Q: What does PBEsol give for Pb2Sn2SSe3 (P4mm)?
A: The cell length a is 4.227 Å, the lattice constant c is 11.96 Å, the density is 7.157 g/cm³ and the average distance from each atom to its closest neighbor is 2.938 Å.

Q: What does r²SCAN give for orthorhombic ZrCo₅NiGe₆ (Cmm2) ((010) plane strained biaxially by -1%)?
A: The cell length a is 5.036 Å, the lattice parameter b is 8.723 Å, the lattice constant c is 7.656 Å, the density is 8.693 g/cm³, the average distance from each atom to its closest neighbor is 2.421 Å and the distance from germanium to the closest atom in its first coordination shell is 2.391 Å.

Q: What does r²SCAN give for Zr3NiO (Cmcm) (-1% uniaxial strain along [100])?
A: The cell length a is 3.302 Å, the lattice parameter b is 10.98 Å, the lattice constant c is 8.809 Å, the density is 7.243 g/cm³, the average distance from each atom to its closest neighbor is 2.361 Å and the distance from nickel to the closest atom in its first coordination shell is 2.644 Å.

Task: estimate the r²SCAN+D3(BJ) result for monoclinic C₁₂H₄Br₄O₂ (P2₁/c) (P = 4 GPa).
Answer: cell length a 4.434 Å, lattice parameter b 10.33 Å, lattice constant c 12.16 Å, density 3.081 g/cm³, average distance from each atom to its closest neighbor 1.327 Å and distance from carbon to the closest atom in its first coordination shell 1.077 Å